First-principles data

[PBEsol (partly with r2SCAN force constants) + T-matrix and Boltzmann transport] 4H-SiC, Mg substituting for C (MgC), 4H polytype, quasi-cubic (k) C site, charge +4, Mg relaxed off the site, like an interstitial beside a vacancy, no free-carrier scattering, 1e20 defects/cm³ (remark: the same calculation in r2SCAN missed its lab check on dopants that give free carriers; from a small supercell, whose images affect the defect strongly; rough, as an atom is too loosely held to be harmonic): mean phonon-defect scattering rate τ⁻¹ at 2 THz from the mass perturbation VM alone = 0.016 ns⁻¹, mean phonon-defect scattering rate τ⁻¹ at 3 THz from the mass perturbation VM alone = 0.086 ns⁻¹, mean phonon-defect scattering rate τ⁻¹ at 4 THz from the mass perturbation VM alone = 0.30 ns⁻¹, mean phonon-defect scattering rate τ⁻¹ at 6 THz from the mass perturbation VM alone = 2.2 ns⁻¹, mean phonon-defect scattering rate τ⁻¹ at 8 THz from the mass perturbation VM alone = 11 ns⁻¹, mean phonon-defect scattering rate τ⁻¹ at 12 THz from the mass perturbation VM alone = 7.1 ns⁻¹